crystal; case; theory; remark; log10(r_net / s⁻¹) per site at 150 °C, competing reactions neglected; log10(r_net / s⁻¹) per site at 250 °C, competing reactions neglected; log10(r_net / s⁻¹) per site at 350 °C, competing reactions neglected
Ru(0001) (clean surface); "reaction [C6H5N]H* + RuCp2 → [C6H5N]Ru(C5H5)* + CpH (RuCp2 = bis(cyclopentadienyl)ruthenium) at a full inhibitor layer of aniline (bound by aniline → C6H6N* + ½ H2; 1.9 per nm²), lateral cell area 1.57 nm², under 10 Pa of gas"; transition-state theory on optB88-vdW//r2SCAN+rVV10; "not checked against measurements; with estimated vibrations"; -17.1; -13.9; -11.7